Simulation summary

1. Li2MnGaO4 (C2): PBE+U magnetic moment per atom 0.2 μB per atom
2. PbFe2SnO6 (Fm-3m): r2SCAN magnetic moment per atom 0.8 μB per atom
3. HfV2TiO8 (Pm), 8 GPa: rSCAN magnetic moment per atom 0.2 μB per atom
4. PbGdV2O5 (P4/mmm): PBEsol (remark: doubtful) magnetic moment per atom 0.5 μB per atom